DFT results

We ran r2SCAN+rVV10 on BiH$_{4}$Cl [#11] and found that its electron effective mass m* (in-plane) is 0.12 m0, its m*$_{DOS}$ (electrons) is 0.78 m0, its 300 K effective density of conduction-band states N$_{C}$ is 1.7e+19 cm^-3, its energy separation to the next conduction band is 1.31 eV, its hole effective mass is 0.41 m0 and its in-plane hole effective mass m*$_{h}$,∥ is 0.27 m0.

We ran r2SCAN+rVV10 on YPTeSe3 [P-1] and found that its electron effective mass m* (in-plane) is 0.80 m0, its m*$_{DOS}$ (electrons) is 1.3 m0, its 300 K effective density of conduction-band states N$_{C}$ is 3.9e+19 cm^-3, its energy separation to the next conduction band is 0.46 eV, its hole effective mass is 0.58 m0 and its in-plane hole effective mass m*$_{h}$,∥ is 0.44 m0.

When Hg3VO2F6 [C2/m] is calculated with r2SCAN+U+rVV10, the electron effective mass m* (in-plane) is 0.41 m0, the m*$_{DOS}$ (electrons) is 0.42 m0, the 300 K effective density of conduction-band states N$_{C}$ is 6.8e+18 cm^-3, the separation between the lowest conduction band and the next one of the same spin is 0.52 eV, the absolute energy difference between the majority- and minority-spin conduction band edges is 0.03 eV and the hole effective mass is 9.5 m0.

When CuScGeSe$_{3}$ [#63] is calculated with r²SCAN, the electron effective mass m* (in-plane) is 0.60 m0, the m*$_{DOS}$ (electrons) is 0.74 m0, the 300 K effective density of conduction-band states N$_{C}$ is 1.6e+19 cm^-3, the energy separation to the next conduction band is 0.68 eV, the hole effective mass is 0.72 m0 and the in-plane hole effective mass m*$_{h}$,∥ is 0.48 m0.

When Sn2NbCl8 [C2/m] is calculated with r2SCAN+rVV10, the electron effective mass m* (in-plane) is 3.5 m0, the m*$_{DOS}$ (electrons) is 3.1 m0, the 300 K effective density of conduction-band states N$_{C}$ is 1.4e+20 cm^-3, the separation between the lowest conduction band and the next one of the same spin is 0.07 eV, the hole effective mass is 2.0 m0 and the in-plane hole effective mass m*$_{h}$,∥ is 1.9 m0.

When C$_{7}$H$_{7}$NO$_{6}$Zn [#15] is calculated with r2SCAN+rVV10, the electron effective mass m* (in-plane) is 4.7 m0, the m*$_{DOS}$ (electrons) is 4.9 m0, the 300 K effective density of conduction-band states N$_{C}$ is 2.7e+20 cm^-3, the energy separation to the next conduction band is 0.00 eV, the hole effective mass is 5.1 m0 and the in-plane hole effective mass m*$_{h}$,∥ is 5.5 m0.

When BiTaF8 [P21/m] is calculated with r2SCAN+rVV10, the electron effective mass m* (in-plane) is 10 m0, the m*$_{DOS}$ (electrons) is 10 m0, the 300 K effective density of conduction-band states N$_{C}$ is 8e+20 cm^-3, the energy separation to the next conduction band is 0.00 eV, the hole effective mass is 6.7 m0 and the in-plane hole effective mass m*$_{h}$,∥ is 6.0 m0.

When CaMg(HAsO$_{4}$)$_{2}$·2H$_{2}$O [#2] is calculated with r2SCAN+rVV10, the electron effective mass m* (in-plane) is 0.51 m0, the m*$_{DOS}$ (electrons) is 0.50 m0, the 300 K effective density of conduction-band states N$_{C}$ is 8.8e+18 cm^-3, the energy separation to the next conduction band is 1.62 eV, the hole effective mass is 14 m0 and the in-plane hole effective mass m*$_{h}$,∥ is 17 m0.

When ThS2Br2 [C2/m] is calculated with r2SCAN+rVV10, the electron effective mass m* (in-plane) is 3.9 m0, the m*$_{DOS}$ (electrons) is 4.4 m0, the 300 K effective density of conduction-band states N$_{C}$ is 2.3e+20 cm^-3, the energy separation to the next conduction band is 0.12 eV, the hole effective mass is 4.0 m0 and the in-plane hole effective mass m*$_{h}$,∥ is 7.0 m0.

When C$_{4}$H$_{9}$CuNO$_{3}$ [#14] is calculated with r2SCAN+rVV10, the electron effective mass m* (in-plane) is 43 m0, the m*$_{DOS}$ (electrons) is 25 m0, the 300 K effective density of conduction-band states N$_{C}$ is 3.1e+21 cm^-3, the separation between the lowest conduction band and the next one of the same spin is 0.00 eV, the hole effective mass is 46 m0 and the in-plane hole effective mass m*$_{h}$,∥ is 35 m0.

When KTlO [#12] is calculated with r²SCAN, the electron effective mass m* (in-plane) is 0.47 m0, the m*$_{DOS}$ (electrons) is 0.68 m0, the 300 K effective density of conduction-band states N$_{C}$ is 1.4e+19 cm^-3, the energy separation to the next conduction band is 1.44 eV, the hole effective mass is 1.7 m0 and the in-plane hole effective mass m*$_{h}$,∥ is 1.9 m0.

We ran r2SCAN+rVV10 on NiZrSnS$_{3}$ [#11] and found that its electron effective mass m* (in-plane) is 0.91 m0, its m*$_{DOS}$ (electrons) is 1.6 m0, its 300 K effective density of conduction-band states N$_{C}$ is 5.1e+19 cm^-3, its energy separation to the next conduction band is 0.34 eV, its hole effective mass is 1.2 m0 and its in-plane hole effective mass m*$_{h}$,∥ is 0.82 m0.

When PbMo$_{2}$O$_{5}$(SeO$_{3}$)$_{2}$ [#2] is calculated with r2SCAN+rVV10, the electron effective mass m* (in-plane) is 4.0 m0, the m*$_{DOS}$ (electrons) is 6.7 m0, the 300 K effective density of conduction-band states N$_{C}$ is 4.3e+20 cm^-3, the energy separation to the next conduction band is 0.09 eV, the hole effective mass is 3.1 m0 and the in-plane hole effective mass m*$_{h}$,∥ is 2.7 m0.

We ran r2SCAN+rVV10 on TlF$_{5}$ [#8] and found that its electron effective mass m* (in-plane) is 0.69 m0, its m*$_{DOS}$ (electrons) is 2.2 m0, its 300 K effective density of conduction-band states N$_{C}$ is 8.1e+19 cm^-3, its energy separation to the next conduction band is 1.30 eV, its hole effective mass is 12 m0 and its in-plane hole effective mass m*$_{h}$,∥ is 8.9 m0.

When B2S2O9 [C2] is calculated with r2SCAN+rVV10, the electron effective mass m* (in-plane) is 0.63 m0, the m*$_{DOS}$ (electrons) is 0.64 m0, the 300 K effective density of conduction-band states N$_{C}$ is 1.3e+19 cm^-3, the energy separation to the next conduction band is 0.84 eV, the hole effective mass is 3.8 m0 and the in-plane hole effective mass m*$_{h}$,∥ is 4.9 m0.

When CrBr2 [C2/m] is calculated with r2SCAN+U+rVV10, the electron effective mass m* (in-plane) is 9.2 m0, the m*$_{DOS}$ (electrons) is 13 m0, the 300 K effective density of conduction-band states N$_{C}$ is 1.1e+21 cm^-3, the separation between the lowest conduction band and the next one of the same spin is 0.01 eV, the hole effective mass is 3.7 m0 and the in-plane hole effective mass m*$_{h}$,∥ is 3.8 m0.